r2SCAN+rVV10 run on YbMn2Sb2 (P-3m1, #164) finished: ytterbium 5d occupation number per atom = 1.8, ytterbium 4f occupation number per atom = 13.8, occupied Yb 4f band center relative to the Fermi level = -0.30 eV, manganese 3d occupation number per atom = 5.5, occupied Mn 3d band center relative to the Fermi level = -3.99 eV, antimony 5s occupation number per atom = 1.5
r2SCAN+U run on mullite-type PrMn2O5 finished: energy offset ΔE to the next same-spin valence band = 0.00 eV